Simulation summary

When PbF3 (space group Pmn2_1) is calculated with r²SCAN with spin-orbit coupling, the overall uniaxial spin fraction at the conduction band minimum in r²SCAN is 64 % and the valley splitting at the valence band maximum (r2SCAN) is 0.000 meV.